Computed values

Crystal; System; Functional; Remark; Quadrupole coupling C_Q of ¹⁷O [MHz]; Field-gradient asymmetry η
a-InGaZnO4 (low density, 5.24 g/cc); "O atom (bonded to 1 In and 2 Ga; 3.25 Å from the defect) at an O vacancy holding one H (charge -1; as H on metal; the missing O was bonded to 2 In and 1 Ga; nearest metals In at 1.6 Å, In at 2.0 Å, In at 2.9 Å, In at 3.5 Å and Ga at 3.5 Å)"; r²SCAN; "such values missed their lab check; a learned potential made the glass; metals trap two of the electrons, and in HSE06 such forms are almost never as stable as charge +1"; 5.31; 0.19